DFT results

Compound, Case, Functional, Remark, "Solute-induced change in the work of separation per solute atom in the Rice-Wang model, solute staying where cleavage leaves it (negative = embrittling) [eV]"
S at the Σ11 (332)[1-10] symmetric tilt grain boundary in bcc Mo, one solute atom per 0.93 nm², PBEsol, only its sign in r2SCAN was checked against measurements, -1.96